First-principles data

- Ti2NbIn in Cmmm: HISS computed electronic band gap 0.0 eV
- Ga2AlN2As in P3m1, using the Ga2AlN2P cell parameters: MACE-MPA-0 (machine-learned potential) (remark: without LO-TO splitting) ω_max(Γ) 634 cm^-1
- ZrSn2S2Se4 in C2/m, under an applied pressure of 2 GPa: HSE06+D3(BJ) computed smallest valence-to-conduction band gap at the same k-point 1.104 eV
- LaAg2Al2 in I4/mmm, -0.75% equibiaxial strain in (110): HSE06 hybrid DFT (remark: without LO-TO splitting) ω_max(Γ) 346 cm^-1
- FeZn2 in Cmcm: GGA-PBEsol density of states within about 0.2 eV of the Fermi energy 0.391 states/eV per atom, spin polarization near the Fermi level -23.21 %, G_Hill 53.87 GPa, E_VRH 141.7 GPa, largest local magnetic moment (spin contribution) 2.302 Bohr magnetons, Poisson's ratio (Voigt–Reuss–Hill average) 0.315
- MgSc2Zr in P4mm: DFT-LDA density of states within about 0.2 eV of the Fermi energy 1.277 states/eV per atom, mean magnitude of the group velocity on the Fermi surface 1.971 10⁵ m/s
- Ba2Y2Ag2S4TeSe in Amm2: r2SCAN meta-GGA (remark: doubtful: the cell and its end members may not have kept one structure) energy of mixing ΔE_mix (reference states: BaYAgS2Se and BaYAgS2Te, both in space group Cmcm) 6.714 meV atom⁻¹
- NbRu2Pt in P4/mmm, shear strain of +2.25% between the [100] and [001] directions: GGA-PBEsol density of states within about 0.2 eV of the Fermi energy 0.765 states/eV per atom, mean magnitude of the group velocity on the Fermi surface 4.622 10⁵ m/s, strain-induced change in total energy 5.286 meV atom⁻¹, σ_shear 5.162 GPa